Task: estimate the DFT-r2SCAN result for Al₂Fe₃Mn (Cmmm, #65).
Answer: reflectance (450 nm) 49 %, reflectance (550 nm) 56 %, reflectance (633 nm) 59 % and reflectance (650 nm) 59 %

Q: What does r2SCAN+rVV10 give for lanthanum diantimonide (Cmce, #64)?
A: The reflectance (450 nm) is 42 %, the reflectance (550 nm) is 39 %, the reflectance (633 nm) is 44 % and the reflectance (650 nm) is 46 %.

Task: estimate the DFT-r2SCAN result for Zn₃Au₂NiHf₃ (P6̄2m, #189).
Answer: reflectance (450 nm) 56 %, reflectance (550 nm) 56 %, reflectance (633 nm) 56 % and reflectance (650 nm) 56 %

Q: What does DFT-r2SCAN give for SnMo₅V₆ (Immm, #71)?
A: The reflectance (450 nm) is 58 %, the reflectance (550 nm) is 57 %, the reflectance (633 nm) is 61 % and the reflectance (650 nm) is 62 %.

Q: What does DFT-r2SCAN give for AlCuNb (Amm2, #38)?
A: The reflectance (450 nm) is 49 %, the reflectance (550 nm) is 56 %, the reflectance (633 nm) is 58 % and the reflectance (650 nm) is 59 %.

Task: estimate the DFT-r2SCAN result for Ni₈BAs₂ (C2/m, #12).
Answer: reflectance (450 nm) 49 %, reflectance (550 nm) 52 %, reflectance (633 nm) 54 % and reflectance (650 nm) 55 %

Task: estimate the DFT-r2SCAN result for Zn₂RhMgSr (P4/mmm, #123).
Answer: reflectance (450 nm) 34 %, reflectance (550 nm) 39 %, reflectance (633 nm) 37 % and reflectance (650 nm) 36 %

Task: estimate the DFT-r2SCAN result for Ag5Au6Bi (Immm).
Answer: reflectance (450 nm) 57 %, reflectance (550 nm) 71 %, reflectance (633 nm) 77 % and reflectance (650 nm) 77 %

Task: estimate the DFT-r2SCAN result for SnSc₄CSb (Cmcm, #63).
Answer: reflectance (450 nm) 42 %, reflectance (550 nm) 44 %, reflectance (633 nm) 45 % and reflectance (650 nm) 45 %

Q: What does DFT-r2SCAN give for Ag3Au4Ga (I4/mmm)?
A: The reflectance (450 nm) is 54 %, the reflectance (550 nm) is 72 %, the reflectance (633 nm) is 82 % and the reflectance (650 nm) is 84 %.

Q: What does DFT-r2SCAN give for Ga₂PdLu (Cmcm, #63)?
A: The reflectance (450 nm) is 49 %, the reflectance (550 nm) is 54 %, the reflectance (633 nm) is 55 % and the reflectance (650 nm) is 55 %.

Task: estimate the DFT-r2SCAN result for Pt₂Sc₂Sr (I4/mmm, #139).
Answer: reflectance (450 nm) 35 %, reflectance (550 nm) 51 %, reflectance (633 nm) 55 % and reflectance (650 nm) 54 %

Q: What does DFT-r2SCAN give for Rh₆LaGeSi₃ (P6̄m2, #187)?
A: The reflectance (450 nm) is 49 %, the reflectance (550 nm) is 52 %, the reflectance (633 nm) is 56 % and the reflectance (650 nm) is 57 %.

Q: What does DFT-r2SCAN give for Ga₁₂ZnY₃ (P4/mmm, #123)?
A: The reflectance (450 nm) is 75 %, the reflectance (550 nm) is 76 %, the reflectance (633 nm) is 76 % and the reflectance (650 nm) is 76 %.

Task: estimate the DFT-r2SCAN result for GaCo₂Hf₂ (Immm, #71).
Answer: reflectance (450 nm) 49 %, reflectance (550 nm) 51 %, reflectance (633 nm) 56 % and reflectance (650 nm) 57 %

Q: What does r2SCAN+rVV10 give for La3RuBr3 (I4132)?
A: The reflectance (450 nm) is 27 %, the reflectance (550 nm) is 33 %, the reflectance (633 nm) is 29 % and the reflectance (650 nm) is 29 %.

Q: What does DFT-r2SCAN give for Ni₆Sr₂B (Fm3̄m, #225)?
A: The reflectance (450 nm) is 51 %, the reflectance (550 nm) is 49 %, the reflectance (633 nm) is 42 % and the reflectance (650 nm) is 40 %.

Q: What does r2SCAN+rVV10 give for Sn₂BaSb₂ (R3̄m, #166)?
A: The reflectance (450 nm) is 58 %, the reflectance (550 nm) is 58 %, the reflectance (633 nm) is 52 % and the reflectance (650 nm) is 51 %.

Task: estimate the DFT-r2SCAN result for Pt₂RhTa (Amm2, #38).
Answer: reflectance (450 nm) 57 %, reflectance (550 nm) 57 %, reflectance (633 nm) 57 % and reflectance (650 nm) 56 %

Task: estimate the DFT-r2SCAN result for Nb3MoGa2C2 (P3m1).
Answer: reflectance (450 nm) 50 %, reflectance (550 nm) 48 %, reflectance (633 nm) 47 % and reflectance (650 nm) 47 %

Task: estimate the DFT-r2SCAN result for InZn₂RuBa (P4/mmm, #123).
Answer: reflectance (450 nm) 30 %, reflectance (550 nm) 37 %, reflectance (633 nm) 38 % and reflectance (650 nm) 37 %

Q: What does DFT-r2SCAN give for Al₈MoZr₃ (R3m, #160)?
A: The reflectance (450 nm) is 53 %, the reflectance (550 nm) is 52 %, the reflectance (633 nm) is 54 % and the reflectance (650 nm) is 53 %.

Task: estimate the DFT-r2SCAN result for AlCuLa₂ (Imm2, #44).
Answer: reflectance (450 nm) 58 %, reflectance (550 nm) 60 %, reflectance (633 nm) 63 % and reflectance (650 nm) 63 %

Task: estimate the DFT-r2SCAN result for Y3Mg3PtGe2 (P-62m).
Answer: reflectance (450 nm) 52 %, reflectance (550 nm) 44 %, reflectance (633 nm) 52 % and reflectance (650 nm) 52 %

Q: What does DFT-r2SCAN give for TaV6W5 (Immm)?
A: The reflectance (450 nm) is 55 %, the reflectance (550 nm) is 55 %, the reflectance (633 nm) is 54 % and the reflectance (650 nm) is 54 %.

Task: estimate the r2SCAN+rVV10 result for tantalum(IV) sulfide (R3̄m, #166).
Answer: reflectance (450 nm) 23 %, reflectance (550 nm) 43 %, reflectance (633 nm) 46 % and reflectance (650 nm) 46 %

Task: estimate the DFT-r2SCAN result for SnPd₂Li₃ (Fddd, #70).
Answer: reflectance (450 nm) 45 %, reflectance (550 nm) 58 %, reflectance (633 nm) 63 % and reflectance (650 nm) 62 %

Q: What does DFT-r2SCAN give for AlZn₂CuSc₄ (R3̄m, #166)?
A: The reflectance (450 nm) is 47 %, the reflectance (550 nm) is 49 %, the reflectance (633 nm) is 51 % and the reflectance (650 nm) is 51 %.

Q: What does r2SCAN+rVV10 give for K3La2ThS6 (C2/m)?
A: The reflectance (450 nm) is 15 %, the reflectance (550 nm) is 11 %, the reflectance (633 nm) is 15 % and the reflectance (650 nm) is 15 %.

Q: What does DFT-r2SCAN give for LiYCuIn (F-43m)?
A: The reflectance (450 nm) is 42 %, the reflectance (550 nm) is 43 %, the reflectance (633 nm) is 44 % and the reflectance (650 nm) is 44 %.

Q: What does DFT-r2SCAN give for GaPd₃Sb (P2₁/m, #11)?
A: The reflectance (450 nm) is 51 %, the reflectance (550 nm) is 56 %, the reflectance (633 nm) is 60 % and the reflectance (650 nm) is 61 %.

Q: What does DFT-r2SCAN give for Ag₅Mg₁₂Sr₂ (R3̄m, #166)?
A: The reflectance (450 nm) is 71 %, the reflectance (550 nm) is 72 %, the reflectance (633 nm) is 72 % and the reflectance (650 nm) is 72 %.